1. BiSc₂ZrS₂ (P-3m1, trigonal): r2SCAN D_calc 6.18 g/cm3, formation energy with respect to competing phases 143 meV per atom, cohesive energy 5.11 eV/atom, density of states at the Fermi level 0.42 per eV per atom
2. AcO (P3m1): r2SCAN+rVV10 D_calc 8.80 g/cm3, formation energy with respect to competing phases 28 meV per atom, cohesive energy 6.37 eV/atom, density of states at the Fermi level 0.17 per eV per atom
3. GdUO4 (I41/amd): r2SCAN D_calc 9.83 g/cm3, formation energy with respect to competing phases 37 meV per atom, cohesive energy 7.18 eV/atom
4. NdZnSbO (P4/nmm): r2SCAN D_calc 6.94 g/cm3, formation energy with respect to competing phases -45 meV per atom
5. Rb₃La₄BiTiTa₄O₂₁ (P2₁/m, monoclinic): PBEsol D_calc 6.36 g/cm3, formation energy with respect to competing phases 58 meV per atom
6. Pd2Ta5Mo2N6 (P3m1): r2SCAN+rVV10 D_calc 13.36 g/cm3, formation energy with respect to competing phases 54 meV per atom, cohesive energy 7.10 eV/atom, density of states at the Fermi level 0.31 per eV per atom
7. K₂Zn₁₃Se₁₄ (P-4m2, tetragonal): r2SCAN+rVV10 D_calc 5.05 g/cm3, cohesive energy 2.98 eV/atom
8. KPd₂As₂ (Pnma, orthorhombic): r2SCAN D_calc 6.23 g/cm3, cohesive energy 3.37 eV/atom, density of states at the Fermi level 0.496 per eV per atom
9. PbScS₂ (R-3m, rhombohedral): r2SCAN D_calc 5.26 g/cm3, cohesive energy 4.64 eV/atom, density of states at the Fermi level 0.149 per eV per atom
10. BeAl₂GeO₆ (Pnma, orthorhombic): r2SCAN D_calc 4.54 g/cm3, cohesive energy 5.99 eV/atom
11. WPt₃ (C2/m, monoclinic): r2SCAN D_calc 20.97 g/cm3, cohesive energy 6.55 eV/atom, density of states at the Fermi level 0.548 per eV per atom
12. Ag₂ScIn₂TaS₈ (P222₁, orthorhombic): r2SCAN+rVV10 D_calc 5.04 g/cm3, formation energy with respect to competing phases 15 meV per atom, cohesive energy 4.44 eV/atom
13. AlGe2Se (P63/mmc): r2SCAN+rVV10 D_calc 4.38 g/cm3, cohesive energy 4.07 eV/atom
14. HfTi₂O₆ (Fddd, orthorhombic): r2SCAN D_calc 5.57 g/cm3, formation energy with respect to competing phases 36 meV per atom, cohesive energy 7.09 eV/atom
15. TbScFe₂Si₄ (P2₁/m, monoclinic): r2SCAN D_calc 5.72 g/cm3, density of states at the Fermi level 0.334 per eV per atom
16. Ag₃TiTaS₆ (P3, trigonal): r2SCAN+rVV10 D_calc 5.40 g/cm3, formation energy with respect to competing phases 70 meV per atom, cohesive energy 4.49 eV/atom
17. Zn₂In₂GaAs₃Te₂ (C2, monoclinic): r2SCAN+rVV10 D_calc 5.60 g/cm3, formation energy with respect to competing phases 36 meV per atom, cohesive energy 3.00 eV/atom
18. Ir8Si (Cmmm): r2SCAN D_calc 20.06 g/cm3, formation energy with respect to competing phases 102 meV per atom, cohesive energy 6.94 eV/atom, density of states at the Fermi level 0.77 per eV per atom
19. Ta₂Fe₃GaAs (R3m, rhombohedral): r2SCAN D_calc 11.65 g/cm3, formation energy with respect to competing phases 170 meV per atom, cohesive energy 5.23 eV/atom
20. aluminum phosphate (P-1, triclinic): r2SCAN+rVV10 D_calc 2.44 g/cm3, formation energy with respect to competing phases 32 meV per atom, cohesive energy 5.96 eV/atom [observed: AlPO4 (berlinite, hexagonal, P3121): density = 2.618 g/cm³ (X-ray)]
21. Fe₁₄GaSi (P4/mmm, tetragonal): r2SCAN D_calc 7.63 g/cm3, formation energy with respect to competing phases 64 meV per atom, cohesive energy 4.59 eV/atom, density of states at the Fermi level 0.49 per eV per atom
22. Co₄SiSb₂ (P6₃/mmc, hexagonal): r2SCAN D_calc 8.33 g/cm3, formation energy with respect to competing phases 107 meV per atom, cohesive energy 4.18 eV/atom, density of states at the Fermi level 0.42 per eV per atom
23. ordered RaIn₁.₇₅Al₀.₂₅Te₄ (Pm, monoclinic): r2SCAN+rVV10 D_calc 5.70 g/cm3, formation energy with respect to competing phases 21 meV per atom, cohesive energy 3.39 eV/atom
24. Zr3Pb2C2 (P-3m1): r2SCAN D_calc 8.91 g/cm3, formation energy with respect to competing phases 70 meV per atom, cohesive energy 6.12 eV/atom, density of states at the Fermi level 0.34 per eV per atom
25. lutetium bismuthide (P6₃/mmc, hexagonal): r2SCAN+rVV10 D_calc 10.63 g/cm3, formation energy with respect to competing phases 20 meV per atom, cohesive energy 4.48 eV/atom, density of states at the Fermi level 0.12 per eV per atom
26. KTlI₄ (I4mm, tetragonal): r2SCAN+rVV10 D_calc 4.84 g/cm3, formation energy with respect to competing phases 31 meV per atom, cohesive energy 2.30 eV/atom
27. Co₃Ni (P4/nmm, tetragonal): r2SCAN D_calc 9.12 g/cm3, formation energy with respect to competing phases 25 meV per atom, cohesive energy 4.70 eV/atom, density of states at the Fermi level 0.75 per eV per atom
28. Lu₂MgSiO₆ (P2₁/c, monoclinic): r2SCAN D_calc 8.22 g/cm3, formation energy with respect to competing phases 65 meV per atom, cohesive energy 6.63 eV/atom
29. Hf₅TlPbB₈ (P3m1, trigonal): r2SCAN D_calc 11.98 g/cm3, cohesive energy 6.58 eV/atom, density of states at the Fermi level 0.192 per eV per atom
30. NiCoCrNbO₆ (R3, rhombohedral): r2SCAN+rVV10 D_calc 5.83 g/cm3, formation energy with respect to competing phases 67 meV per atom, cohesive energy 5.86 eV/atom
31. rock-salt SrO (Fm-3m): r2SCAN+rVV10 D_calc 5.07 g/cm3, cohesive energy 5.44 eV/atom [observed: density = 5.02 g/cm³, cohesive energy = 239.8 kcal/mol, or 5.199 eV per atom (atomization energy per formula unit)]
32. Cs15NaCa16I16Br32 (Fmm2): r2SCAN0 D_calc 3.83 g/cm3, formation energy with respect to competing phases 14 meV per atom